DFT results

crystal, symmetry, case, functional, remark, result
PdSnS4, "P-1, #2", -, HSE06+D3(BJ), -, cell volume per atom 19.4 Å³/atom
ilmenite-type zinc metasilicate, "R-3, #148", "Sb-for-Si substitution, 1/8 substitution", DFT (LDA), doubtful: it includes the strain energy of another functional's geometry, energy of substitution 6.52 eV